DFT results

| crystal | symmetry | case | theory | remark | electron band mass [m₀] | observed |
|---|---|---|---|---|---|---|
| Sr2ScTaO6 | P4/mmm, #123 | [110]–[001] shear strain: +5.4% | LDA | doubtful | 0.40 | - |
| Ba3Al2HfO8 | Cm, #8 | - | rSCAN | - | 0.53 | - |
| HfZr2TiO8 | Pm | +2.4% uniaxial strain along [100] | PBE | - | 1.23 | - |
| Mg2GeSiO6 | R3, #146 | - | PBEsol | - | 0.40 | - |
| 2H-SiC | - | - | revTPSS | - | 0.35 | SiC (α, P63mc): electron mass = 0.6 m_e (averaged effective mass) |
| Ge4SSe3 | Pm, #6 | +0.5% axial strain in the [010] direction | PBE | - | 0.24 | - |
| Ca6As2Cl3Br3 | Pmmm, #47 | (001) biaxial strain, ε = -1.5% | PBEsol | - | 0.37 | - |
| Ga2AlSbAs2 | I-4m2, #119 | - | r2SCAN | - | 0.07 | - |
| PbGe5Si10 | P1, #1 | - | PBEsol | doubtful: the gap is so narrow that the bands may be inverted | 0.33 | - |
| Ga3Al3As2Sb4 | Cm, #8 | (100) biaxial strain, ε∥ = -2.4%, ε⊥ = 0 | PBE | - | 0.13 | - |
| LiAsO2 | P4mm, #99 | - | PBE | - | 0.43 | - |
| CdSnO3 | C2/m, #12 | (010) biaxial strain, ε = +1% | LDA | - | 0.12 | - |
| Na3AsSe4 | P-421c, #114 | - | PBE | - | 0.49 | - |
| BaAl2ZrO6 | R32, #155 | - | RPBE | - | 1.34 | - |
| W3MoS7Se | P3m1, #156 | -1% axial strain in the [1-100] direction | PBE | doubtful | 0.59 | - |
| ZrTiO4 | Cm, #8 | +0.8% axial strain in the [010] direction | PBEsol | doubtful | 4.75 | - |
| SiO2 | Pccn, #56 | (100) biaxial strain, ε = +1% | PBEsol | - | 0.51 | SiO2 (amorphous): electron mass = 0.5 m_e (film, tunnelling effective mass, thermally grown thin oxide, Fowler-Nordheim tunnelling) |
| Ag3SnP7 | P21/m | - | PBEsol | doubtful | 0.31 | - |
| Mg2Cd2STe3 | Pmm2 | - | r2SCAN | - | 0.18 | - |
| Bi2S3 | - | atomically thin sheet, uniaxial strain of +6% parallel to the shortest primitive vector | LDA | - | 0.13 | - |
| Sn3Se4S2 | - | atomically thin sheet, +2% in-plane uniaxial strain perpendicular to the shortest lattice vector, other dimensions fixed | PBE | - | 0.36 | - |
| Ga3AlAs4 | Pmm2, #25 | (100) biaxial strain, ε = +2% | MS2 | - | 0.07 | - |
| Zr2N2S | P63/mmc, #194 | - | PBE | - | 0.42 | - |
| RbLiTa2O6 | R32, #155 | at 10 gigapascals | PBEsol | - | 0.47 | - |
| BiAlO3 | R3m, #160 | (0001) biaxial strain, ε = -3% | PBE | - | 0.30 | - |
| BaSnF6 | R-3, #148 | (0001) biaxial strain, ε = +1.5% | PBE | doubtful: the cell may not be fully relaxed | 0.64 | - |
| SnO | Pmn21, #31 | +2% axial strain in the [001] direction | rSCAN | - | 0.32 | - |
| MgZnSn2O6 | R3, #146 | (0001) biaxial strain, ε = -0.75% | r2SCAN+D3(BJ) | - | 0.27 | - |
| Ba2CaMoO6 | Fm-3m | +3% biaxial strain in the (001) plane | PBE | - | 0.94 | - |
| W3MoO12 | I4mm, #107 | +0.8% axial strain in the [001] direction | rev-vdW-DF2 | - | 0.24 | - |
| HfZrSi2O8 | I-4m2 | - | LDA | - | 1.93 | - |
| HfZr3O8 | Amm2 | -2% biaxial strain in the (001) plane | PBE | - | 0.89 | - |